First-principles data

step in which adsorbed SiH4 and adsorbed I react to give adsorbed SiH3 and adsorbed HI on Mo(110) / r2SCAN+rVV10//rev-vdW-DF2 (remark: not checked against measurements) / reaction energy with each species adsorbed separately 2.27 eV
amorphous SiO2 with a surface F density of 4.1 nm⁻², reaction RuO4 → RuO4* (with its Ru=O added across a bond of the surface's Si, which opens), 1.45 nm² surface unit cell / HSE06-D3(BJ)//r2SCAN+rVV10 (remark: not checked against measurements; one patch of a glass that a learned potential made; the product is barely a minimum; the slab has a lower form) / reaction energy to the adsorbed products, relative to the separated reactants 0.61 eV